First-principles data

cubic NbSi (001) surface (P213), t_film = 7.5 Å by GGA-PBEsol → surface formation energy 2.1 J/m²